DFT results

monoclinic IGZO (P2/m), N_O–Li_Zn center, row-ordered Ga/Zn, q = -1, S = 1/2, O site coordinated by 2 Ga and 2 Zn (mean distance 2.03 Å), approximately Cs symmetry
functional: hybrid DFT (HSE06)
net spin magnetization summed over all Ga sites: -0.01 electrons
net spin magnetization summed over all In sites: 0.00 electrons
net spin magnetization summed over all Li sites: 0.01 electrons
net spin magnetization summed over all N sites: 0.88 electrons
net spin magnetization summed over all O sites: 0.12 electrons
net spin magnetization summed over all Zn sites: 0.00 electrons

alpha-gallium nitride, V_Ga–Si_Ga center, q = 0, S = 1, approximate C1 symmetry
functional: PBEsol on HSE06 geometries
remark: the ground state is unsure
net spin magnetization summed over all Ga sites: 0.01 electrons
net spin magnetization summed over all N sites: 1.99 electrons
net spin magnetization summed over all Si sites: 0.00 electrons

beta-gallium(III) oxide (C2/m), V_Ga, +1 charge state, total spin 1, Ga site with 4 bonds to O averaging 1.84 Å, approximate point group C1
functional: PBEsol on HSE06 geometries
remark: a lower, rearranged state exists; the state is in doubt
net spin magnetization summed over all Ga sites: -0.01 electrons
net spin magnetization summed over all O sites: 2.01 electrons